## Co4Ni (P21/m, No. 11), (010) surface
DFT-r2SCAN results
work function Φ: 4.9 eV

## Ba3Fe2ZrTi2Ge2N6 (P4/nmm), (001) surface
DFT-PBEsol results
work function Φ: 1.1 eV